Within r2SCAN on r2SCAN+rVV10 geometries, a surface Ru atom (bonded to H, O and 9 Ru; 1.1 Å below the adsorbate-free surface's top heavy atom; one of 2 alike) beside reacted SiHCl3 (split into Cl2Si (on O and Ru), H (on Ru) and Cl (on Ru)) on Ru(0001)-(2×2) with 0.25 ML of O in hcp sites (θ = 0.99 nm⁻²) (remark: other products may be lower) is found to have a ground-state partial charge on Ru from Bader analysis of 0.28 e and a Bader charge of Ru with the core hole (hole charge included) of -0.04 e.